DFT results

HSE06 on r2SCAN geometries predicts that an In atom (bonded to 5 O; 3.31 Å from the defect) at interstitial H (charge -1; as H on metal; nearest metals Zn at 1.8 Å, In at 1.9 Å, Zn at 2.4 Å, In at 3.3 Å and Zn at 3.4 Å) in amorphous In-Ga-Zn oxide (In:Ga:Zn = 2:1:2) (remark: such values missed their lab check, which had only other elements; a learned potential made the glass; usually not the lowest form at this charge) has a ¹¹⁵In C_Q of 382 MHz.

HSE06 ΔSCF on r2SCAN+rVV10 geometries predicts that a C atom (bonded to H, 2 C and Zr; one of 5 alike) of intact adsorbed ZrCp(NMe2)3 on hydroxylated monoclinic HfO2(-111), with 2.3 terminal OH and 2.3 bridging OH per nm² (coverage 0.76 per nm²) (remark: not checked against measurements) has a core-level C 1s binding-energy shift (relative to C bonded to H, 2 C and Zr in gaseous ZrCp(NMe2)3) of 0.18 eV.

PBE0-D3(BJ) on r2SCAN+rVV10 geometries predicts that the reaction B-N + H2O → B-OH + H-N of one molecule with one B-N bond in SiBCN glass (H atomic fraction 8%, model stoichiometry Si<sub>28</sub>B<sub>24</sub>N<sub>54</sub>C<sub>8</sub>H<sub>10</sub>) (lowest located in a site search for this bond type) (remark: barely checked against measurements; the glass is a bond-switching model; this glass's gap and easiest reactions may be those of defects; probably about 0.2 eV too low, to judge by coupled cluster on molecules; the attacked bond doesn't fully break) has a relative TS energy ΔE<sub>TS</sub> (w.r.t. the gas-phase reactant and guest-free glass) of -0.25 eV.

scalar-relativistic r2SCAN gives the isolated neutral Ni–Ge diatomic system (lowest electronic state found, interaction energy divided by the bare nuclear Coulomb repulsion) (remark: not checked against measurements) a screening function at an interatomic distance of 2 Å of -0.000429.

RPBE//r2SCAN+rVV10 predicts that the removal of one surface atom as Cu(g) on bare Cu(110) following chlorine adsorption, 1.4 × 10¹⁴ cm⁻² Cl added (0.72 nm^2 surface supercell) (remark: not checked against measurements; an upper bound) has a lowest removal energy found among the sites, with any ligands supplied by the surface of 3.34 eV.

LDA gives wurtzite GaN with 41.7% Sc on the cation sublattice ((0001) film with ε<sub>xx</sub> = ε<sub>yy</sub> = 0% in the film plane, one Ga<sub>28</sub>Sc<sub>20</sub>N<sub>48</sub> SQS supercell, all dipoles reversed together via the layered hexagonal structure) (remark: not checked against measurements) a polarization switching barrier of 242.1 meV per formula unit and a relative energy of the reversed state (initial state = 0, dopants not redistributed) of -1.6 meV per formula unit.

r2SCAN-D4//ωB97X-D3(BJ) gives the gas-phase dissociative ionization e⁻ + SnH2(OMe) → SnH(OMe) + H⁺ + 2 e⁻ (remark: not checked against measurements) a thermochemical reaction threshold ΔE(0 K) of 15.20 eV.

PW6B95-D3(BJ)//ωB97X-D3(BJ) gives the reactant complex of the gas-phase ligand exchange BCl3 + Al(C2H5)3 → BCl2CH2CH3 + Al(C2H5)2Cl (singlet) (remark: not checked against measurements) a relative enthalpy at 298 K (vs. separated reactants) of -23.9 kJ mol⁻¹.

LAK on r2SCAN geometries predicts that an O atom (bonded to 1 In and 2 Ga; 3.00 Å from the defect) at interstitial H (charge -1; as H on metal; nearest metals Zn at 1.6 Å, Ga at 2.6 Å, Ga at 2.7 Å, Ga at 3.1 Å and Ga at 3.1 Å) in In-Ga-Zn oxide (amorphous, 2:3:1 metal atomic ratio) (remark: such values missed their lab check; a learned potential made the glass; usually not the lowest form at this charge) has a ¹⁷O C_Q of 4.20 MHz.

harmonic transition-state theory on RPBE//rev-vdW-DF2 gives bond scission in Mo(NH)Cl<sub>3</sub>* to give MoCl<sub>3</sub>* and NH* on a β-Mo<sub>2</sub>N(001) slab terminated by Mo and N atoms (remark: a much lower path may exist) a base-10 logarithm of the per-site reverse rate constant in s⁻¹ at 300 °C and unit coverages of 4.1.

optB88-vdW//r2SCAN+rVV10 gives the reaction MoCl5 → MoCl4* + Cl* at a full inhibitor layer of trimethoxy(propyl)silane (bound by Si(nPr)(OMe)3 → SiC5H13O2* + CH2O* + ½ H2; 2.0 per nm²) on bare W(110) slab (simulation cell cross-section 1.48 nm²) (remark: not checked against measurements; an unconfirmed saddle; the reference layer relaxed to a lower form) an apparent barrier (transition state vs. separated reactants) of -1.65 eV, an energy barrier with respect to the adsorbed state of 0.84 eV and a ΔE<sub>TS</sub> = E<sub>TS</sub>(with inhibitor) − E<sub>TS</sub>(without inhibitor), best site on each surface of 4.35 eV.

LDA predicts that wurtzite Al0.75Sc0.25N with B on 8.33% of the cation sites ((0001) film at +1% biaxial strain, one quasi-random Al32Sc12B4N48 cell) (remark: the same calculation in r2SCAN+rVV10 missed its lab check) has an electromechanical coupling coefficient k_t² of 25.9 %.

HSE06 gives polar orthorhombic (Pca21) Hf0.5Zr0.5O2 with Eu on 18.8% of the cation sites and compensating vacancies on 4.69% of the O sites (stress-free, one quasi-random Hf13Zr13Eu6O61 cell) (remark: not checked against measurements; the polar phase is strongly distorted; a more distorted form of the stress-free polar phase is lower) a ⟨ε<sub>∞</sub>⟩ of 4.38.

binary-encounter-Bethe (BEB) theory on Hartree-Fock orbitals with an ωB97M-V threshold gives gaseous IrF(CO)2 (name: dicarbonylfluoroiridium) (remark: not checked against measurements; Hartree-Fock's electronic state may differ from DFT's) a total cross section for ionization by electron impact at 70 eV of 10.4 Å², a total cross section for ionization by electron impact at 100 eV of 10.8 Å², a total cross section for ionization by electron impact at 200 eV of 9.39 Å², a total cross section for ionization by electron impact at 500 eV of 5.95 Å² and a total cross section for ionization by electron impact at 1000 eV of 3.73 Å².

r2SCAN predicts that B at the (11-21)[1-100] symmetric tilt grain boundary in hcp Ru (interstitial, 1.19 solute atoms per nm²) has a smallest distance between an boron atom and any ruthenium atom of 1.96 Å, a net Bader charge of the B solute atom of -0.06 e and a solute-induced expansion normal to the boundary (relative to the clean boundary) of 0.07 Å.

LAK on r2SCAN geometries predicts that an In atom (bonded to 6 O; 3.95 Å from the defect) at an O vacancy (charge 0; the missing O was bonded to 1 In and 3 Zn; nearest metals In at 1.5 Å, Zn at 1.7 Å, Zn at 2.4 Å, Zn at 2.4 Å and In at 3.4 Å) in amorphous In-Zn-O with In:Zn = 1:1 (remark: such values missed their lab check, which had only other elements; a learned potential made the glass) has a ¹¹⁵In C_Q of 106 MHz.

r2SCAN predicts that the 180° domain wall parallel to (31-40) in AgI (wurtzite, P6_3mc) (kinked IDB*, kink spacing 3½ cells, migrating by kink motion) (remark: not checked against measurements) has a γ<sub>DW</sub> of 23.1 mJ/m², a ΔE‡ for a one-step displacement of the whole domain wall, per wall area of 15.6 mJ/m² and a ΔP across the domain wall of 42.5 μC/cm2.

PBEsol gives P42/nmc Hf<sub>0.5</sub>Zr<sub>0.5</sub>O<sub>2</sub> containing 3.12 cation% Gd, 3.12 cation% Sc and compensating vacancies on 1.56% of O sites (fully relaxed, single Hf<sub>15</sub>Zr<sub>15</sub>GdScO<sub>63</sub> SQS) (remark: not checked against measurements) a smallest pseudocubic lattice constant of 5.067 Å, an intermediate pseudocubic lattice constant of 5.069 Å and a longest pseudocubic axis of 5.161 Å.

LDA on r2SCAN+rVV10 geometries predicts that a shorted capacitor of tetragonal (P4mm) KNbO3 (001) between TiN(001) electrodes (17 cation planes thick, ending in NbO2, rock-salt TiN strained to fit the film, abrupt single-domain model) (remark: the same calculation in r2SCAN+rVV10 missed its lab check; the electrode is strained by up to 6.0%; sensitive to the k-mesh; carriers spilled into the film in r2SCAN+rVV10, so barriers and fields reflect a pinned band edge, not the interface; includes any change in the interface's bonding) has a change in electron Schottky barrier height on polarization reversal (P away from minus toward the electrode) of 0.02 eV.

r2SCAN-D4//ωB97X-D3(BJ) predicts that dissociative ionization of gaseous SiHBrI into SiBrI + H⁺ + 2 e⁻ by electron impact (remark: not checked against measurements) has a thermochemical reaction threshold ΔE(0 K) of 15.85 eV.

r2SCAN+rVV10 gives a 6-atom tungsten nucleus on the clean MgO(100) surface (most stable flat-lying geometry) (remark: the flat form isn't level) a d<sub>min</sub>(W-W) in the cluster of 2.22 Å, a d<sub>min</sub> to surface O of 2.10 Å, a cluster net charge from Bader analysis of -0.43 e, a sum of the Hirshfeld spin moments of the cluster atoms of 0.0 μ_B and a cluster–support adhesion energy, E<sub>adh</sub> (gas-phase cluster fixed in the adsorbed geometry as reference, positive for binding) of 6.85 eV.

RPBE ΔSCF on r2SCAN+rVV10 geometries predicts that a surface Rh atom (bonded to 9 Rh, and to Cl and Hf of the adsorbate; 0.1 Å above the adsorbate-free surface's top heavy atom; one of 2 alike) beside intact adsorbed HfCl4 on Rh(111) (clean surface) (at a coverage of 1.01/nm²) (remark: its lab check passed, but had no case like this) has a Rh 3d5/2 binding energy (referenced to the Fermi level, calibrated to one measured line) of 306.94 eV and a Rh 3d5/2 core-level shift with respect to the substrate line of -0.28 eV.

optB88-vdW//rev-vdW-DF2 predicts that atomic bromine adsorbed as a layer on Mo(111) (cell cross-section 1.2 nm^2) (remark: the surface itself rearranges) has a mean reaction energy per adsorbate for forming the adlayer from Br<sub>2</sub>(g), at 12.5 nm⁻² of -1.72 eV.

a mean-field microkinetic model on r2SCAN+rVV10//rev-vdW-DF2 (worse than guessing on published processes) predicts that thermal ALD of IrSi on Si-terminated IrSi(011) (axes b < a < c) from Ir(EtCp)(cod), then SiH2Cl2 (doses: 10 Pa for 2 s then 100 Pa for 10 s, with 5 s purges, cod: 1,5-cyclooctadiene) (remark: this model missed its lab check; growth from the precursor alone may be false; the model has no sink for the precursor's carbon, so any that stays limits growth; some by-products' volatility is assumed; no growth of IrSi, with solid C favoured; that may be false, as this functional puts deposition too far uphill; not yet steady) has a net Ir GPC at 300 °C of 0.00 atoms/nm² and a net Si GPC at 300 °C of 0.011 atoms/nm².

harmonic transition-state theory on rev-vdW-DF2 predicts that the reaction Ta((CH3)3CNH)(NH2)* → Ta((CH3)3CNH)(NH)* + H* on N-terminated ε-TaN(10-11) (remark: this method missed its lab check on barriers) has a log10 of the forward rate constant in s⁻¹ at 200 °C of 5.3, a log10 of the forward rate constant in s⁻¹ at 300 °C of 6.8, a log10 of the forward rate constant in s⁻¹ at 400 °C of 7.9 and a base-10 logarithm of the per-site reverse rate constant in s⁻¹ at 300 °C and unit coverages of -2.8.

a collision-limit estimate on ωB97M-V//PBE0-D3(BJ) predicts that the gas-phase reaction TaH5 → TaH4 + H (remark: not checked against measurements) has an upper limit of log10 k∞ (k∞ in s⁻¹) at 200 °C of -12.4, an upper limit of log10 k∞ (k∞ in s⁻¹) at 300 °C of -7.4 and an upper limit of log10 k∞ (k∞ in s⁻¹) at 400 °C of -3.9.

HSE06 gives V_O + N near the interface of a-Al<sub>2</sub>O<sub>3</sub> on a-InGa<sub>3</sub>Zn<sub>2</sub>O<sub>8</sub> (at a depth of 0.3 Å in amorphous InGa<sub>3</sub>Zn<sub>2</sub>O<sub>8</sub> from interface 1) (remark: one site in one model; this method missed its lab check) an isotropic 14N hyperfine parameter at the most spin-polarized atom in charge state 0 of 28.6 MHz.

r2SCAN ΔSCF on HSE06 geometries predicts that a Zr atom (bonded to 6 O at 2.04 to 2.25 Å; 2.3 Å from the defect's centre; 1.0 Å into the orthorhombic Hf0.5Zr0.5O2 from the interface) at an O vacancy (charge -1; spin moment 1 μB; 0.3 Å into the orthorhombic Hf0.5Zr0.5O2 from the interface) in a stack of o-Hf<sub>0.5</sub>Zr<sub>0.5</sub>O<sub>2</sub>(100)/a-SiO<sub>2</sub> heterostructure (remark: atoms' shifts narrowly missed their lab check; one small model of the interface; the alloy is an ordered stand-in; the mean of any spin-split line; includes a move of the unpaired electrons, which photoemission may not show) has a core-level Zr 3d binding-energy shift (relative to the mean line inside the orthorhombic Hf0.5Zr0.5O2 without the defect) of -1.57 eV.

r2SCAN molecular dynamics gives the recoil ejection of Al from the surface of bare (100) face of Al (kick 50° from the outward normal at a random open azimuth to the Al atom, which has 8 Al-Al bonds to the surface and is outermost, 1.27 nm² cell at 0 K, one trajectory after a recoil of 7.923 eV) an Al height change z(81.27 fs) − z(0) of 3.53 Å, an Al height change z(98.91 fs) − z(0) of 4.03 Å and an Al height change z(121.01 fs) − z(0) of 4.51 Å.

r2SCAN predicts that a vacancy of Ge next to interstitial F in diamond-cubic Ge (Fd-3m) (net spin 1 μB at charge 0 and 2 μB at charge -1) (remark: the spin is unsure; depends on the cell's size; such values missed their lab check) has a free-to-bound emission linewidth at 0 K (electron capture in charge state 0) of 0.06 eV and a PL FWHM (0 K, hole capture, initial charge -1) of 0.03 eV.

HSE06 predicts that H interstitial near the amorphous HfO<sub>2</sub>/amorphous InGaZn<sub>4</sub>O<sub>7</sub> interface (d = 2.7 Å from interface 1 into a-HfO<sub>2</sub>, bonding: 1 O (q = +1), 1 Ga + 1 Zn (q = -1)) (remark: one site in one model; a metastable level; its depth differs with its charge; this method missed its lab check) has a (0/-1) charge transition level above the a-InGaZn<sub>4</sub>O<sub>7</sub> VBM of 1.26 eV, a trap depth below the conduction band of amorphous InGaZn<sub>4</sub>O<sub>7</sub>, 0/-1 transition of 1.21 eV, a (0/-1) charge transition level above the a-HfO<sub>2</sub> VBM of 1.05 eV and a trap depth below the conduction band of amorphous HfO<sub>2</sub>, 0/-1 transition of 4.51 eV.

CCSD(T)//PBE0-D3(BJ) gives the gas-phase reaction TiCp(OMe)3 → TiCpH(OMe)2 + HCHO (remark: not checked against measurements) a one-step activation enthalpy at 298 K of 224.5 kJ mol⁻¹.